Simulation summary

compound & symmetry & case & functional & calculated energy gap [eV] & observed \\
\hline
Mg2Zn3SeSTe3 & C2221 & - & TPSSh & 2.40 & - \\
Bi2O6Sr & P-31m, trigonal & - & LDA & 1.20 & optical gap = 1.93 eV (diffuse reflectance) \\
La2MgO6Si & R-3, rhombohedral & under biaxial strain of -3.6% in the (0001) plane, other dimensions fixed & PBEsol0 & 5.88 & - \\
CaO2 & I4/mmm, tetragonal & pressurized to 12 GPa & DD-RSH-CAM & 6.88 & - \\
AlFe2Hf & Fm-3m, cubic & - & MN15-L & 0.00 & - \\
BiClSe2Zn4 & I4/mmm, tetragonal & - & PBEsol+D3 & 0.00 & - \\
C2H2N4O12 & P21/c, monoclinic & (010) plane strained biaxially by +2.4% & r2SCAN+D3(BJ) & 4.59 & - \\
Au2Ca5 & C2/c, monoclinic & -3.6% uniaxial deformation along [010] & WC & 0.00 & - \\